freestanding Ga$_{2}$O$_{3}$ membrane with (100) faces and 6 cation layers, taken from the β polymorph (C2/m), 2 NH$_{3}$ adsorbed per side per 35 Å², (2×1) surface unit cell, indices of the 12.2 × 3.0 × 5.8 Å bulk cell by one-shot HSE06 on r²SCAN+rVV10 orbitals and geometries (remark: not checked against measurements; some molecules are loosely bound and turn easily; sensitive to the arrangement of H; the k-mesh can miss a band edge) → ionization energy averaged over both surfaces 6.04 eV, electron affinity E$_{vac}$ − E$_{C}$ (avg. of both sides) 1.94 eV, calculated band gap E$_{g}$ (counting any surface states) 4.09 eV
bare AlN(10-10), F atom (bonded to Si, and to Al of the surface; one of 2 alike) of intact adsorbed SiF4, coverage 1.08 per nm² by r²SCAN on r²SCAN+rVV10 geometries (remark: at best metastable, as a reacted form is lower) → F Bader charge (ground state) -0.87 e
thermal ALD of Ni2Si on Ni-terminated δ-Ni2Si(100) (axes b < a < c) from NiCp2, then SiH4, then H2, doses: 10 Pa for 2 s then 100 Pa for 10 s then 100 Pa for 10 s, with 5 s purges by a mean-field microkinetic model on optB88-vdW//rev-vdW-DF2 (worse than guessing on published processes) (remark: this model missed its lab check; the model has no sink for the precursor's carbon, so any that stays limits growth; saturation is unsure, as dense layers rebuild the surface; self-limited growth, off the film's composition, with solid SiC favoured) → net GPC (Ni, 100 °C) 0.87 atoms/nm², net GPC (Si, 100 °C) 1.7 atoms/nm², net GPC (Ni, 300 °C) 1.5 atoms/nm², net GPC (Si, 300 °C) 3.0 atoms/nm²
gas-phase ion-pair formation e⁻ + Ta(NtBu)(NH2) → Ta(NH2)⁻ + NtBu⁺ (rearranged) + e⁻ by PBE0-D3(BJ)//ωB97X-D3(BJ) (remark: not checked against measurements) → E$_{th}$ (thermochemical, 0 K) 11.44 eV